Calculated properties

r2SCAN+rVV10 gives the band of the antisymmetric C-H stretch of CH3 bonded to N (mixed with the C-H stretch of CH3 bonded to N; the lower in wavenumber of 2 such; 5 modes per cell) at the reacting site after the step N-H* + Hf(NMe2)4 → N-Hf(NMe2)3* + HNMe2 on (10-10) face of AlN whose topmost Al atoms each carry one NH2 and whose topmost N atoms each carry one H (0.9 nm² cell) (remark: the product may have lower forms) a d_avg of the bonds involved in the stretching mode of 1.104 Å.

rev-vdW-DF2 on r2SCAN+rVV10 geometries gives compacted SiO2 glass (over 5 cells of 120 atoms) (remark: the glass is a bond-switching model) a calculated median HOMO–LUMO gap at the Γ point, tail states included of 5.42 eV.

PBEsol gives Y- and F-doped o-HfO2 (Pca2₁), Y on 6.25% of cation sites and F on 3.12% of anion sites (stress-free, one quasi-random Hf30Y2O62F2 cell, uniform polarization reversal with the polar and spacer layers swapping roles) (remark: not checked against measurements; another path to the same state is lower) a polarization switching barrier of 98.2 meV per formula unit.

PBEsol predicts that zinc blende GaN doped with 33.3% Dy on the cation sites (stress-free, one quasi-random Ga32Dy16N48 cell) (remark: not checked against measurements) has an a-axis lattice parameter of 4.738 Å.